Compound, Space group, Case, Theory, Remark, Formation energy [eV]
tetragonal ScTiCu4Al2 intermetallic, P4/mmm, "neutral Sc-on-Cu antisite (ScCu), 32-atom host supercell, chemical potentials taken from the elemental phases", r2SCAN meta-GGA, -, 1.99
trigonal Rb2OsF6 (rubidium osmium fluoride), P-3m1, "neutral F monovacancy (VF), 27-atom host supercell, chemical potentials taken from the elemental phases", DFT (PBEsol), -, 4.61
trigonal Mg6IrBi2 intermetallic, P31m, "neutral Bi-on-Mg antisite (BiMg) (9-fold site), 27-atom host supercell, chemical potentials taken from the elemental phases", MACE-MPA-0 (machine-learned potential), doubtful: it relaxed to a cell whose proportions differ from the given one's by over 8%, 0.40
orthorhombic MgSnO2 (magnesium tin oxide), Aem2, "neutral O self-interstitial (O_i), 32-atom host supercell, chemical potentials taken from the elemental phases", HSE06+D3(BJ), doubtful: it includes the strain energy of another functional's geometry, -0.65